## adsorbate-free W (110) facet, surface W atom (bonded to 10 W, and to C of the adsorbate; level with the adsorbate-free surface's top heavy atom) beside intact adsorbed aniline, at a coverage of 0.88/nm²
r2SCAN ΔSCF on r2SCAN+rVV10 geometries results
remark: its lab check passed, but had no case like this
binding energy Eb of the tungsten 4f7/2 level with respect to the Fermi energy after calibration to one experimental line: 31.17 eV
ΔBE(W 4f7/2) vs. the substrate peak: -0.22 eV
initial-state component of the W 4f7/2 binding energy shift with respect to the substrate line: -0.10 eV
W 4f7/2 XPS shift due to final-state effects, measured from the substrate's own peak: -0.12 eV